## tetragonal Na2InAlTe4 in I-4
Meep, on r2SCAN+rVV10 with the gap of HSE06 results
wire-grid polarizer extinction ratio at 248 nm: 54.8 dB
WGP transmission T (λ = 248 nm): 40 %

## triclinic Ag3CuSi2Te6 in P-1
r2SCAN+rVV10 results
computed band gap: 0.8 eV

## monoclinic Cd2In6Sn2AsP9 in C2, (111) surface
r2SCAN+rVV10 results
remark: may be polar
specific surface energy: 0.9 J m-2

## LiLaAlSbO6 in P312
DFT (r2SCAN) results
B_0: 164 GPa

## hexagonal Co7Ni in P-6m2
DFT (r2SCAN) results
crystallographic density D_x: 9.21 g/cm^3
energy above the lowest-energy combination of other phases: 19 meV per atom
E_coh: 4.71 eV per atom
N(E_F): 0.74 per eV per atom

## orthorhombic SrScO(BO3) in Pnma, element: Sr
harmonic phonons in HSE06 (as a correction to r2SCAN's) results
lowest HSE06 optical phonon frequency at Γ (negative if imaginary): 63 cm⁻¹
ω_max(Γ) (HSE06, no LO-TO splitting): 1398 cm⁻¹
minimum phonon frequency over cell-doubling q-points from HSE06 (negative values denote imaginary frequencies): 39 cm⁻¹
largest imaginary phonon frequency (HSE06, given as negative, 0 if none): 0 cm⁻¹
phonon ω_max (HSE06): 1398 cm⁻¹
mean phonon wavenumber at the HSE06 level: 453 cm⁻¹

## cubic Ca2Y6BiSe7 in Fm-3m
DFT (r2SCAN) results
net magnetization: 0.0 μB per atom

## orthorhombic Be2NiO3 in Cmc21, (110) surface
DFT (r2SCAN) results
specific surface energy: 1.2 J m-2

## Mo5IrB4 in P4/m, (121) surface
DFT (r2SCAN) results
specific surface energy: 2.6 J m-2

## trigonal Ca3Mg2Cu2As4 in P-3m1
DFT (r2SCAN) results
ΔH_f: -1.0 eV per atom

## epsilon-Ag3Sn in Pmmn
DFT (r2SCAN) results
B_0: 90 GPa

## SnAs2 in C2/m, temperature: 300
Boltzmann equation in PET-MAD, on a structure that the potential relaxed and DFT didn't results
average lattice thermal conductivity at 300 K from the Boltzmann transport equation with a machine-learned potential: 13.04 W/mK
phonon thermal conductivity in the direction of highest conductivity at 300 K from Boltzmann transport calculations with an ML potential: 25.34 W/mK
lattice thermal conductivity along the least conductive direction at 300 K (BTE, machine-learned potential): 3.08 W/mK
ratio of maximum to minimum directional lattice thermal conductivity at 300 K from the Boltzmann transport equation with a machine learning interatomic potential: 8.22
average isotopically pure lattice thermal conductivity at 300 K (BTE, machine-learning potential): 13.51 W/mK
MLIP-predicted mean relative line width of the phonon modes at 300 K from the Peierls-Boltzmann equation: 0.52 %